## Cu₂GaAlS₄ (No. 82)
DFT-r2SCAN results
remark: without LO-TO splitting
highest zone-center phonon frequency: 437 cm-1

## Cd₃HgSe₄ (No. 221)
SevenNet-0 (machine-learned potential) results
highest zone-centre vibration of the computed cell: 142.1 cm⁻¹

## CaCu₂ (No. 74), at the lattice parameters of CaAu₂
DFT (LDA) results
density of states within about 0.2 eV of the Fermi level: 0.408 states/eV per atom

## RbLiCdTe₂ (No. 119)
PET-OMAD-S (machine-learned potential) results
formation energy: -0.9 eV/atom